low-density a-InGaZnO4 (ρ = 4.75 g/cm³), Ga atom (bonded to 4 O; 3.64 Å from the defect) at an O vacancy (charge 0; the missing O was bonded to 1 In and 2 Ga; nearest metals In at 1.6 Å, Ga at 1.6 Å, Ga at 2.5 Å, Ga at 3.3 Å and Ga at 3.6 Å); r2SCAN (remark: such values missed their lab check; a learned potential made the glass; includes a lasting rearrangement of the glass); ⁷¹Ga NMR quadrupolar coupling parameter C_Q -15.4 MHz; η (EFG) 0.77